Q: What does EAM (force field) give for Zr₄Mo₅Fe₃ (#12) ([010] axis strained by +2%, remaining dimensions unchanged)?
A: The E_strain is 6.608 meV/atom and the tension-positive uniaxial stress is 6.278 GPa.

Task: estimate the SevenNet-l3i5 (machine-learned potential) result for MgCd₃ZnTe₅ (#8) (-1% (001) biaxial strain).
Answer: E_strain 1.001 meV/atom and mean in-plane stress (negative in compression) -0.467 GPa

Q: What does MACE-MPA-0 (machine-learned potential) give for Ge₃Si₃N₈ (#5) (+3% (001) biaxial strain)?
A: The E_strain is 24.96 meV/atom and the mean in-plane stress (negative in compression) is 11.78 GPa.

Q: What does SevenNet-0 (machine-learned potential) give for Sr₄RhTaO₈ (#12) (applied [100]–[010] shear of +2.25%)?
A: The E_strain is 1.087 meV/atom and the shear stress is 1.056 GPa.